Calculations on ScSrO (P-1) with r2SCAN meta-GGA (remark: the magnetic order is undecided) yield a net magnetization of 0.03 μB/atom. Calculations on As2Se3 (diarsenic triselenide) (Pnma) with r2SCAN+D4 yield a net magnetization of 0.00 μB/atom. With r2SCAN meta-GGA, we obtain for Zr3SrCS5 (Pnma) a net magnetization of 0.00 μB/atom. Calculations on TaSr2P2 (P-1) with r2SCAN meta-GGA yield a net magnetization of 0.00 μB/atom. With r2SCAN+rVV10, we obtain for NiFeAl2S5 (R3m) (remark: the magnetic order is undecided) a net magnetization of 0.11 μB/atom. Calculations on Pt3Y2Si (Pmc21) with r2SCAN meta-GGA yield a net magnetization of 0.00 μB/atom. Calculations on InCu3O3 (R-3c) with r2SCAN meta-GGA yield a net magnetization of 0.00 μB/atom. With r2SCAN meta-GGA, we obtain for MoV2Sr3Ge3 (Pmmm) a net magnetization of 0.03 μB/atom.